{"compound": "orthorhombic Sn2Te3", "space_group": "Pnma", "system": "isolated sheet, number of layers: 2", "method": "vdW-DF3-opt2", "cleavage energy E_cl [J/m2]": 0.42}